Computed values

formula; space group; functional; V/N [Å³ per atom]
GaAlP2; P-4m2; DFT-PBEsol; 20.3